DFT results

Crystal, Case, Theory, Remark, Result
"Ru(0001), with a quarter layer of O in hcp hollows (2×2)", "surface Ru atom (bonded to H and 9 Ru; 1.2 Å below the adsorbate-free surface's top heavy atom; one of 2 alike) beside intact adsorbed HfCp(NMe2)3, coverage 0.99 per nm²", r2SCAN ΔSCF on r2SCAN+rVV10 geometries, "its lab check passed, but had no case like this", "Ru 3d5/2 core-level binding energy (CLBE, Fermi-level reference, aligned to one measured peak) 279.57 eV; Ru 3d5/2 core-level shift with respect to the substrate line -0.43 eV; Ru 3d5/2 initial-state shift vs. the substrate line -0.42 eV; ΔBE_final(Ru 3d5/2) vs. substrate peak -0.01 eV"
pristine RuAl (110) facet, "surface Ru atom (bonded to 6 Al and 4 Ru, and to Si of the adsorbate; 0.1 Å above the adsorbate-free surface's top heavy atom; one of 2 alike) beside intact adsorbed SiCl2, adsorbed at an areal density of 1.00/nm²", PBEsol ΔSCF on r2SCAN+rVV10 geometries, "its lab check passed, but had no case like this; its calibration, in a metal, may not carry over; at best metastable, as a reacted form is lower", "Ru 3d5/2 core-level binding energy (CLBE, Fermi-level reference, aligned to one measured peak) 278.77 eV"